Calculated properties

rhombohedral NaScGaZr2N5 in R3m by AFQMC on cohesion (with the RPA's size correction) => AFQMC cohesive energy 5.90 eV atom⁻¹, proportion of the cohesion energy arising from correlation effects 41 %
β-trisilicon tetranitride by AFQMC on cohesion (with the RPA's size correction) => AFQMC cohesive energy 6.09 eV atom⁻¹, proportion of the cohesion energy arising from correlation effects 36 %; vs measured: Si3N4 (hexagonal): cohesive energy 5.93 eV per atom (atomization energy from thermochemical data at 298 K)